Calculated properties

DFT-PBEsol predicts that SrCaTi2SnO8 (space group Cm, #8) has a static permittivity of 38.9.

r2SCAN+D4 predicts that CuPS3 (space group P42/mnm) (+3.6% uniaxial strain along [001]) has a static permittivity of 8.8.

DFT-r2SCAN predicts that zinc silicate phase III (ε_biax = +1% in the (010) plane) has a static permittivity of 6.4. In the lab, unstrained Zn2SiO4 (willemite) shows a static permittivity of 6.6 (ceramic, millimeter-wave frequency).

DFT-PBEsol gives BaTa2O6 (space group P-31m) (-3% biaxial strain in the (11-20) plane) a static permittivity of 15.6. Experimentally, BaTa2O6 (phase not stated) has a static permittivity of 22 (film).

r2SCAN+D3(BJ) gives rocksaline MgMoN2 (ε_biax = +1.5% in the (10-10) plane) a static permittivity of 15.5.

DFT-PBEsol predicts that sodium lanthanum bismuth sulfide (Na2LaBiS4) (space group P2/m, #10) (uniaxial strain ∥ [100]: +1.5%) has a static permittivity of 27.8.

DFT-PBEsol predicts that potassium lithium oxide (KLiO) (space group Cmce, #64) has a static permittivity of 10.5.

DFT-PBEsol predicts that 2H-YCuO2 (uniaxial strain ∥ [0001]: +1.6%) has a static permittivity of 11.1.

GAM gives magnesium selenide (space group P4_2/mnm, #136) (ε_biax = +1.6% in the (100) plane) a static permittivity of 7.6.

DFT-r2SCAN predicts that Li2TeS3 (space group Cc, #9) (remark: doubtful: it relaxed to a cell whose proportions differ from the given one's by over 8%) has a static permittivity of 10.7.

DFT-r2SCAN predicts that sodium lithium lutetium sulfide (Na2LiLu3S6) (space group C2/m, #12) has a static permittivity of 17.1.

DFT-r2SCAN gives strontium tungstate (space group I4_1/a, #88) (with the lattice vectors of BaWO4) a static permittivity of 13.3. As measured, unstrained SrWO4 (I41/a) has a static permittivity of 7.9 (ceramic, microwave frequency).

DFT-r2SCAN predicts that Zr2N2O (space group I4/mmm, #139) has a static permittivity of 14.1.

DFT-PBEsol predicts that Li5PS (space group P4/mmm) (-0.8% uniaxial strain along [001]) has a static permittivity of 14.6.

DFT-r2SCAN predicts that alpha-tellurium dioxide (uniaxial ε_[100] = +2.4%, ε⊥ = 0) has a static permittivity of 21.5. In the lab, unstrained TeO2 (P41212) shows a static permittivity of 23.4 (single crystal, 298 K).

DFT-PBEsol gives strontium gallium niobium oxide (Sr2GaNbO6) (space group I4/m, #87) a static permittivity of 31.1.